MoOF3(ads) → MoF3(ads) + O(ads) on the Mo(321) surface / RPBE//rev-vdW-DF2 / activation barrier from the adsorbed reactant 0.42 eV